formula & space group & system & theory & remark & result \\
\hline
Pca2_1 Hf0.5Zr0.5O2(111) ferroelectric capacitor with Ir(111) electrodes under short-circuit boundary conditions & - & 6 cation planes thick, ordered alloy, fcc Ir strained to fit the film, abrupt single-domain model, polarization counted from cubic fluorite, polarized from bottom to top, with one O vacancy just under cation plane 3 from the bottom (by its place in the cubic fluorite), on a site that is threefold in the bulk, one per 45 Å², neutral cell & PBEsol on r2SCAN+rVV10 geometries & not checked against measurements; includes a local reversal of the film's polarization & uncorrected vacancy formation energy referenced to O2 at 0 K 5.46 eV \\
AlNTi2 & P63/mmc & Mg hopping between interstitial positions & optB86b-vdW on r2SCAN geometries & not checked against measurements; a structure wasn't relaxed in its final electronic state & activation energy for migration within the (001) plane 0.31 eV; upper limit on the migration energy for diffusion in all three dimensions 7.15 eV; dissolution energy of Mg at the rate-limiting saddle point (reference: bulk magnesium) 3.52 eV \\
amorphous In-Ga-Zn-O (In:Ga:Zn = 1:1:2) & - & 11 non-hydroxyl O atoms (those within 4 Å of the defect) at interstitial H (charge -1; as a hydroxyl; nearest metals Zn at 2.4 Å, In at 2.6 Å, In at 2.7 Å, Ga at 2.9 Å and Zn at 2.9 Å) & r2SCAN & not checked against measurements; a learned potential made the glass; it may ionize in a larger cell; metals trap two of the electrons, and in HSE06 such forms are almost never as stable as charge +1; includes a lasting rearrangement of the glass; without the cell's charged background, about 0.2 eV higher per unit of positive charge & average initial-state O 1s core-level binding energy shift relative to the same atoms in the defect-free structure 0.09 eV \\
amorphous In-Ga-Zn oxide (In:Ga:Zn = 2:3:1) & - & In atom (bonded to 4 O; to 5 O without the defect; 3.43 Å from the defect) at interstitial H (charge +1; as a hydroxyl; nearest metals Ga at 2.4 Å, In at 2.5 Å, Ga at 2.5 Å, Ga at 2.8 Å and Ga at 3.0 Å) & HSE06 on r2SCAN geometries & such values missed their lab check, which had only other elements; a learned potential made the glass; includes a lasting rearrangement of the glass; the sign means little, as η is near 1 & C_Q (e²qQ/h) of ¹¹⁵In 161 MHz \\
one additional Cl atom incorporated in an amorphous Ta4N matrix & - & one model cell, bottleneck saddle of the easiest infinite path, saddle neighbours Ta 2.26/2.26/2.40/2.44 Å, ZPE not included & RPBE on rescaled r2SCAN geometries & not checked against measurements; for H in metallic glasses such barriers are mostly above the measured ones; a learned potential made the glass & energy barrier to permeation per permeating atom measured from gas-phase Cl2 2.47 eV \\
Pca2_1 Hf0.5Zr0.5O2(001) ferroelectric capacitor with Si-terminated CoSi2(001) electrodes under short-circuit boundary conditions & - & 8 cation planes thick, ordered alloy, fluorite-type CoSi2 strained to fit the film, abrupt single-domain model, polarization counted from cubic fluorite, with 1/2 F added for each outermost cation at its top interface, polarized toward the top interface & r2SCAN+rVV10 & not checked against measurements; the electrode is strained by up to 5.1% & out-of-plane E-field in the film (negative if depolarizing) -0.1 MV/cm \\
amorphous In-Zn-O with In:Zn = 2:1 & - & O atom (bonded to 3 In and 1 Zn; 3.62 Å from the defect) at interstitial H (charge +1; as a hydroxyl; nearest metals In at 2.6 Å, In at 2.7 Å, In at 2.8 Å, In at 2.9 Å and In at 3.0 Å) & LAK on r2SCAN geometries & such values missed their lab check; a learned potential made the glass & C_Q(¹⁷O) 3.20 MHz \\
monoclinic hafnia & - & pair made of a S dopant on an O site and a Nb dopant on a Hf site, charge +1, on the O site with 3 Hf at 2.04 to 2.14 Å, atom: Hf with 6 O at 2.03 to 2.25 Å and 1 S at 2.57 Å, 2.6 Å from the defect & r2SCAN ΔSCF & such values missed their lab check, which had only other elements; the frozen core may make Hf's shifts 10 to 20% too large & Hf 4f core-level shift relative to the perfect crystal 0.14 eV; Hf 4f initial-state CLS vs. defect-free bulk 0.29 eV; final-state contribution to the Hf 4f core-level shift relative to the perfect crystal -0.15 eV \\
4H-SiC & P63mc & C on Si's site next to F on C's site, on the hexagonal site of Si and the quasi-cubic site of C, net spin 1 μB at charge 0 and 0 μB at charge -1 & HISS & such barriers missed their lab check, and real ones can be far lower & classical electron capture barrier at charge 0 from the configuration coordinate diagram 0.02 eV; Marcus electron-capture barrier, q = 0 0.04 eV \\
adsorbed MoBr4 reacting with adsorbed H to give adsorbed MoBr3 plus adsorbed HBr on the Si-terminated (110) surface of Mo3Si precovered with 14.8 H per nm² & - & surface cell area 1.35 nm² & optB88-vdW//rev-vdW-DF2 & the same calculation in rev-vdW-DF2 missed its lab check on clean surfaces' barriers; the layer rearranges into a higher form than its reference, and a lower one may exist; an adsorbed state may be short-lived; the barrier may be too high, as the path starts above the reactants' lowest state & activation barrier from reactants adsorbed at infinite separation 2.15 eV \\
Ta4N5 & I4/m & Ir on N's site, the lowest of the inequivalent sites & RPBE on r2SCAN geometries & not checked against measurements & solution energy of Ir relative to bulk Ir and N2 3.58 eV \\
F–Si(100)(2×1) with one Si–F bond per dimer atom & - & C atom (in C5H2F6O2; bonded to O and 2 C) of reacted hexafluoroacetylacetone (enol) (inserted into a surface Si-Si bond), adsorption density 0.85 nm⁻² & HSE06 ΔSCF on r2SCAN+rVV10 geometries & not checked against measurements; other products may be lower & ΔE_B(C 1s) vs. C bonded to O and 2 C in Hhfac(g) (heavy-neighbor distances 1.23, 1.43 and 1.54 Å) -2.08 eV \\
reaction Ir(MeCp)(cod)* → Ir(MeCp)* + cod* on Ir(111) precovered with 5.0 O per nm² & - & 1.61 nm² cell, cod: 1,5-cyclooctadiene & optB88-vdW//rev-vdW-DF2 & the same calculation in rev-vdW-DF2 missed its lab check on clean surfaces' barriers; the barrier may be too high, as the path starts above the reactants' lowest state; DFT didn't follow the whole path; the clean surface's value is doubtful & transition-state energy relative to that on the clean surface, both referenced to the gas phase 0.34 eV \\
gaseous Nb(NtBu)(OH)3 & - & name: (tert-butylimido)trihydroxoniobium & G0W0@ωB97X-D3(BJ)//ωB97X-D3(BJ) & not checked against measurements & IE of occupied level 7, numbered from the top with degenerate levels merged 12.9 eV; IE of occupied level 8, numbered from the top with degenerate levels merged 13.3 eV; IE of occupied level 9, numbered from the top with degenerate levels merged 14.1 eV; IE of occupied level 10, numbered from the top with degenerate levels merged 15.4 eV; IE of occupied level 11, numbered from the top with degenerate levels merged 15.5 eV; IE of occupied level 12, numbered from the top with degenerate levels merged 16.5 eV \\
amorphous InGaZnO4 quenched at 3 K/ps & - & In atom (bonded to 4 O and 1 H; to 5 O without the defect; 1.88 Å from the defect) at an O vacancy holding one H (charge +1; as H on metal; the missing O was bonded to 1 In, 1 Ga and 1 Zn; nearest metals Zn at 1.8 Å, In at 2.0 Å, Ga at 2.5 Å, Ga at 3.3 Å and In at 3.7 Å) & r2SCAN & such values missed their lab check, which had only other elements; a learned potential made the glass & C_Q (e²qQ/h) of ¹¹⁵In -132 MHz; η (EFG) 0.64 \\
EtSH adsorbed on fluorinated wurtzite ZnO(0001), with 5.6 bridging F per nm² & - & adsorbed as the whole molecule, 0.92 per square nanometre & HSE06-D3//r2SCAN+rVV10 & not checked against measurements; the slab has an unscreened polarization field; a bond of the surface opens & adsorption energy (negative if bound) -1.17 eV \\
aqueous-phase TS2 for Si-N bond dissociation of the silicon nitride cluster Si(NH2)(OH)2-N(SiH3)2 by OH⁻ accompanied by N(CH3)4⁺ & - & 3 further explicit waters, etchant at 1 mol/L, its parts already together, associative path; at this point: H transfer & B3LYP-D4/C-PCM & - & silicon–nitrogen separation along the bond to the leaving group 1.783 Å; magnitude of the imaginary vibrational frequency 1008 cm⁻¹ \\
amorphous In-Ga-Zn oxide (In:Ga:Zn = 1:1:4) & - & O atom (bonded to 1 Ga and 2 Zn; to 1 Ga and 3 Zn without the defect; 1.60 Å from the defect) at an O vacancy (charge +2; the missing O was bonded to 2 In and 2 Zn; nearest metals Zn at 2.2 Å, Zn at 2.2 Å, Ga at 2.7 Å, In at 2.8 Å and In at 2.9 Å) & r2SCAN & such values missed their lab check; a learned potential made the glass & C_Q(¹⁷O) 4.84 MHz; η (EFG) 0.23 \\
amorphous In-Ga-Zn-O (In:Ga:Zn = 2:1:3) & - & In atom (bonded to 5 O; to 6 O without the defect; 2.54 Å from the defect) at an O vacancy (charge +2; the missing O was bonded to 1 In and 3 Zn; nearest metals Zn at 1.9 Å, Zn at 2.1 Å, In at 2.5 Å, Zn at 2.6 Å and Zn at 3.1 Å) & HSE06 on r2SCAN geometries & such values missed their lab check, which had only other elements; a learned potential made the glass & C_Q (e²qQ/h) of ¹¹⁵In -94 MHz \\
amorphous In-Ga-Zn oxide (In:Ga:Zn = 3:2:1) & - & O atom (bonded to 2 In, 1 Ga and 1 Zn; 3.06 Å from the defect) at an O vacancy holding one H (charge -1; as H on metal; the missing O was bonded to 2 In and 2 Ga; nearest metals Ga at 1.6 Å, Ga at 1.7 Å, In at 2.5 Å, In at 2.9 Å and In at 3.5 Å) & r2SCAN & not checked against measurements; a learned potential made the glass; metals trap two of the electrons, and in HSE06 such forms are almost never as stable as charge +1; includes a lasting rearrangement of the glass; without the cell's charged background, about 0.2 eV higher per unit of positive charge; with the core hole its sign may differ & initial-state O 1s core-level binding energy shift relative to the O average in the defect-free film 0.35 eV; defect-induced initial-state shift in the O 1s binding energy of the same atom 0.35 eV \\
bixbyite indium(III) oxide & Ia-3 & As dopant on an O site, net magnetization 1 μB (q = +2), 0 μB (q = +1) & HSE06 & it has rearranged away from the named sites; one charge is never the lowest (negative U) & (2+/+) double donor level above the valence band 1.51 eV; (2+/+) double donor level below the conduction band 1.09 eV \\
the reaction SiH2Cl2* → SiH2Cl* + Cl* on Co/Si-terminated CoSi(100) precovered with 3.4 CH2CHCH2 per nm² & - & 1.17 nm² cell & r2SCAN+rVV10//rev-vdW-DF2 & not checked against measurements; the layer rearranges into a higher form than its reference, and a lower one may exist; an adsorbed state may be short-lived; it may split as it lands; the slab's lower magnetic state isn't used & reaction energy for separately adsorbed reactants and products -0.56 eV \\
decomposition of surface-bound H2O2 to surface-bound OOH and hydrogen adatom on Pt(111) & - & - & r2SCAN+rVV10//rev-vdW-DF2 & the same calculation in rev-vdW-DF2 missed its lab check & energy barrier for the surface reaction from the adsorbed initial state 0.53 eV; transition-state energy referenced to the vapor-phase reactant -0.13 eV \\
antipolar orthorhombic ZrO2 (space group Pbca) in which lanthanum substitutes for 6.25% of the cations and fluorine for 3.12% of the anions & - & cell and ions relaxed to zero stress, single Zr30La2O62F2 SQS cell & r2SCAN+rVV10 & - & effective coordination of La atoms 7.0; mean bond length of lanthanum atoms 2.375 Å; effective coordination of Zr atoms 6.8; mean bond length of zirconium atoms 2.152 Å; effective coordination of O atoms 3.4; mean bond length of oxygen atoms 2.156 Å \\
cubic yttria & Ia-3 & S hopping between interstitial positions, path: the lowest for long-range travel, charge +2 & r2SCAN & not checked against measurements & diffusion energy barrier 1.27 eV; migration volume ΔV_m = ∂E_m/∂P -1.2 Å^3; lowest slope of migration energy vs. tensile biaxial strain in the (001) plane among hop orientations -60 meV/%; strain derivative of the migration barrier for biaxial strain in the (001) plane (tensile positive), maximum over orientations 119 meV/%; min. dE_m/dε over orientations (uniaxial stress ∥ [110], tensile ε > 0) -101 meV/%; max. dE_m/dε over orientations (uniaxial stress ∥ [110], tensile ε > 0) 79 meV/% \\
InAs (F-43m) with Sb replacing 1.56% of the As atoms (2.8×10²⁰ cm⁻³) & - & periodically arranged neutral impurities, cell dimensions from r2SCAN+rVV10 for the undoped crystal, no spin-orbit interaction & TASK on r2SCAN geometries & not checked against measurements & shift of the valence band maximum on doping, referenced to the host atomic cores 0.021 eV; unfolded weight at the valence band edge E_v 99 %; Sb contribution to the valence band maximum 3.4 %; ΔE_C on doping (host-core aligned) 0.021 eV; spectral weight retained by the conduction band edge 99 %; percentage contribution of antimony to the conduction band minimum (CBM) 0.6 % \\
HfZrO4 & Pc & W on Hf's site next to Y on Hf's site, polar orthorhombic phase, Hf and Zr in alternate (001) planes, charge -1, spin 1, about C1 symmetry, nucleus: Hf with 7 O at 2.05 to 2.25 Å, 3.53 Å from the atom with the most spin & HSE06 & hardly checked against measurements for such a metal; the isotropic part lacks core polarization & isotropic hyperfine coupling constant of ¹⁷⁷Hf 4.40 MHz; axial part (A∥ − A_iso)/2 of the ¹⁷⁷Hf hyperfine tensor 0.28 MHz \\
SiH2I(ads) → SiH2(ads) + I(ads) on Ti5Si3(0001) with mixed Si/Ti termination & - & - & r2SCAN+rVV10//rev-vdW-DF2 & not checked against measurements; run without spin, with rev-vdW-DF2's change with spin added; the program warned about an electronic state & reaction energy for separately adsorbed reactants and products -1.08 eV \\
a bilayer of PtSSe (Se-Pt-S from the bottom) on PtSSe (S-Pt-Se from the bottom) sliding from AbC AcB to AbC BaC stacking & - & sites lettered from the bottom, anions in capitals & LDA & not checked against measurements; the LDA lacks long-range dispersion & interlayer adhesion energy 14.64 meV Å⁻² \\
the reaction NbCl5* → NbCl4* + Cl* on Si-terminated NbSi2(10-12) precovered with 6.5 CH3 per nm² & - & 1.53 nm² cell & harmonic transition-state theory on rev-vdW-DF2 & this method missed its lab check on clean surfaces' barriers; the surface itself rearranges; the layer rearranges into a higher form than its reference, and a lower one may exist; may include a further rebuilding of the surface; getting through the layer probably has a higher barrier; may be too fast, as any rise to the separated fragments isn't counted & log10 of the reactive sticking coefficient at 300 °C, neglecting site blocking by the layer -7.7 \\
Ge-H bond oxidation by aqueous ClO⁻ (SiGe cluster model GeH(SiH3)2-H) & - & one-step oxidation, [etchant] = 1 M, 3 extra explicit H2O & ωB97M-V/C-PCM//B3LYP-D4 & this method missed its lab check & free energy of the pre-reaction complex with respect to the isolated reactants at 25 °C 40.6 kJ mol⁻¹; Gibbs energy of the transition state relative to the separated reactants (Ge-O forms, H-O forms, Ge-H breaks and O-Cl breaks, 25 °C) 131.7 kJ/mol; ΔG_PC relative to isolated reactants (T = 25 °C) -310.2 kJ mol⁻¹ \\
α-Ga2O3 & R-3c & N on O's site, charge +5, N relaxed off the site, like an interstitial beside a vacancy, no free-carrier scattering, 1e20 defects/cm³ & r2SCAN + T-matrix and Boltzmann transport & this method missed its lab check on dopants that give free carriers; the defect's scattering is probably a little low & average defect scattering rate of 1.5 THz phonons from the force-constant difference alone 19 ns⁻¹; average defect scattering rate of 2 THz phonons from the force-constant difference alone 74 ns⁻¹; average defect scattering rate of 3 THz phonons from the force-constant difference alone 410 ns⁻¹; average defect scattering rate of 4 THz phonons from the force-constant difference alone 270 ns⁻¹; average defect scattering rate of 6 THz phonons from the force-constant difference alone 260 ns⁻¹; average defect scattering rate of 8 THz phonons from the force-constant difference alone 280 ns⁻¹ \\